Simulation summary

- orthorhombic Si3PCl [Pmn21, No. 31]: r2SCAN+rVV10 mean atomic volume 22 Å3/atom
- orthorhombic MgPt3O4 (magnesium platinum oxide) [Cmmm, No. 65]: HSE computed smallest valence-to-conduction band separation at the same k-point 1.07 eV
- triclinic SCl7I [P1, No. 1]: HSE06+D3 computed VBM–CBM gap 3.0 eV
- (40-1) monoclinic Tl6Se2S surface [C2/m, No. 12]: r2SCAN+rVV10 (remark: perhaps lowered by a distortion) specific surface energy 0.3 J/m^2